{"compound": "N2O2Pt", "space_group": "R-3m", "method": "CAM-B3LYP+SOC", "calculated Eg^dir [eV]": 7.232}
{"compound": "ZrRhBi", "space_group": "F-43m", "system": "+2% biaxial strain in the (001) plane", "method": "DFT-r2SCAN", "calculated Eg^dir [eV]": 1.141}